When Al3 Au1 In2 Sc3 (No. 189) is calculated with DFT (PBEsol), the wavenumber of the lowest-lying optical phonon at the Brillouin zone centre (negative if imaginary) is 80.16 cm^-1, the phonon-limited basal-plane resistivity at room temperature is 38.02 micro-ohm cm, the e-ph resistivity at room temperature (I ∥ c) is 47.47 micro-ohm cm, the e-ph coupling constant is 0.283 and the average distance an electron travels between collisions at room temperature is 6.233 nm.